Calculated properties

* Cu₄Nd₃Ge₄ (100) surface (Immm, orthorhombic), Cu4Nd3Ge4-terminated, with Cu4Nd3Ge4 beneath: r2SCAN meta-GGA outer atoms move out from slab middle (Nd) -0.01 Å, outer atoms move out from slab middle (Cu) -0.23 Å, outer atoms move out from slab middle (Ge) 0.08 Å